nickel monosilicide (space group Pmmn, #59) was studied in DFT-r2SCAN, where its total density of states (TDOS) at EF equals 0.248 states/eV per atom, its average electron speed at the Fermi level equals 5.928 10⁵ m/s and its total energy with respect to the Pnma structure equals 61.23 meV/atom.